Relaxed structures from a DFT study of these cases:
- a (110) superlattice of perovskite SrTiO3 and BaTiO3; 3 and 1 cation planes in turn, stress-free
- perovskite BaTiO3; stress-free

They can include metastable forms, forms that only their symmetry keeps from distorting, and reference structures, such as a clean host or a free molecule. Many lattices were held, and may come from another functional. Learned potentials proposed many of the starting structures, and made any amorphous part.

A crystal, started in the perovskite structure (BaSr3Ti4O12), relaxed in PBEsol with the lattice free:
{"group": "Pm", "cell": {"a": 3.915, "b": 5.541, "c": 11.085, "beta": 90.09}, "sites": [["Ba", "1a", 0.9943, 0, 0.7518], ["O", "1a", 0.0025, 0, 0.4927], ["O", "1a", 0.0029, 0, 0.0026], ["O", "1b", 0.002, 0.5, 0.7464], ["O", "1b", 0.0032, 0.5, 0.247], ["O", "2c", 0.5012, 0.2527, 0.6192], ["O", "2c", 0.5015, 0.2543, 0.8751], ["O", "2c", 0.5036, 0.2496, 0.3711], ["O", "2c", 0.5039, 0.2506, 0.1232], ["Sr", "1a", 0.9888, 0, 0.2538], ["Sr", "1b", 0.9893, 0.5, 0.5034], ["Sr", "1b", 0.99, 0.5, 0.0054], ["Ti", "1a", 0.4869, 0, 0.5023], ["Ti", "1a", 0.4874, 0, 0.0082], ["Ti", "1b", 0.4861, 0.5, 0.2554], ["Ti", "1b", 0.4891, 0.5, 0.756]]}

A crystal, started in the perovskite structure (BaSr3Ti4O12), relaxed in PBEsol with the lattice free:
{"group": "Pc", "cell": {"a": 11.085, "b": 5.542, "c": 7.829, "beta": 90.08}, "sites": [["Ba", "2a", 0.7518, 0.5, 0.9972], ["O", "2a", 0.0027, 0.4913, 0.5014], ["O", "2a", 0.1221, 0.2468, 0.2465], ["O", "2a", 0.1244, 0.252, 0.7573], ["O", "2a", 0.247, 0.0116, 0.5016], ["O", "2a", 0.37, 0.2528, 0.2462], ["O", "2a", 0.3723, 0.2478, 0.7574], ["O", "2a", 0.4926, 0.4912, 0.5013], ["O", "2a", 0.6185, 0.2464, 0.2479], ["O", "2a", 0.62, 0.2483, 0.7533], ["O", "2a", 0.7464, 0.0039, 0.501], ["O", "2a", 0.8744, 0.247, 0.2482], ["O", "2a", 0.8758, 0.2443, 0.7533], ["Sr", "2a", 0.0054, 0.0005, 0.4949], ["Sr", "2a", 0.2538, 0.5, 0.9944], ["Sr", "2a", 0.5034, 0.0003, 0.4948], ["Ti", "2a", 0.0083, 0.4999, 0.2437], ["Ti", "2a", 0.2554, 0.0001, 0.743], ["Ti", "2a", 0.5023, 0.4997, 0.7435], ["Ti", "2a", 0.756, 0.0001, 0.7446]]}

A crystal, started in the perovskite structure (BaSr3Ti4O12), relaxed in r2SCAN+rVV10 with the lattice free:
{"group": "Pm", "cell": {"a": 3.92, "b": 5.552, "c": 11.104, "beta": 90.07}, "sites": [["Ba", "1a", 0.9949, 0, 0.7515], ["O", "1a", 0.0019, 0, 0.4927], ["O", "1a", 0.0021, 0, 0.0033], ["O", "1b", 0.0013, 0.5, 0.747], ["O", "1b", 0.0025, 0.5, 0.2475], ["O", "2c", 0.5001, 0.2528, 0.6192], ["O", "2c", 0.5004, 0.2551, 0.8756], ["O", "2c", 0.5021, 0.2501, 0.3713], ["O", "2c", 0.5023, 0.2501, 0.1236], ["Sr", "1a", 0.9912, 0, 0.2532], ["Sr", "1b", 0.9915, 0.5, 0.5025], ["Sr", "1b", 0.9921, 0.5, 0.0046], ["Ti", "1a", 0.4885, 0, 0.5018], ["Ti", "1a", 0.489, 0, 0.0081], ["Ti", "1b", 0.4878, 0.5, 0.255], ["Ti", "1b", 0.4904, 0.5, 0.7556]]}

A crystal, started in the perovskite structure (BaSr3Ti4O12), relaxed in LDA with the lattice free:
{"group": "Pc", "cell": {"a": 10.966, "b": 5.491, "c": 7.751, "beta": 90.0}, "sites": [["Ba", "2a", 0.751, 0.4999, 0.4979], ["O", "2a", 0.0041, 0.4836, 0.4999], ["O", "2a", 0.1235, 0.2468, 0.2401], ["O", "2a", 0.1257, 0.2518, 0.7608], ["O", "2a", 0.2484, 0.0217, 0.5001], ["O", "2a", 0.3714, 0.2526, 0.2399], ["O", "2a", 0.3736, 0.2478, 0.7608], ["O", "2a", 0.4933, 0.4835, 0.4998], ["O", "2a", 0.6198, 0.2456, 0.2447], ["O", "2a", 0.6212, 0.2474, 0.7546], ["O", "2a", 0.7479, 0.0072, 0.4996], ["O", "2a", 0.8759, 0.2473, 0.2449], ["O", "2a", 0.8773, 0.2448, 0.7546], ["Sr", "2a", 0.0035, 0.0007, 0.4965], ["Sr", "2a", 0.2521, 0.4996, 0.9963], ["Sr", "2a", 0.5014, 0.0004, 0.4968], ["Ti", "2a", 0.006, 0.5, 0.2459], ["Ti", "2a", 0.253, 0.0003, 0.7453], ["Ti", "2a", 0.4999, 0.4997, 0.7461], ["Ti", "2a", 0.7533, 0.0001, 0.7468]]}
